Computed values

With PBEsol, we obtain for a neutral vacant Ni site in cubic UNi4Sn (space group F-43m, No. 216) (24-atom simulation cell, with respect to the elemental phases) a defect formation energy of 1.41 eV.
Calculations on trigonal CoAl6Si2 (space group P31m, No. 157) with SCAN+rVV10 yield a density of states within about 0.4 eV of the Fermi level of 0.245 states/eV per atom.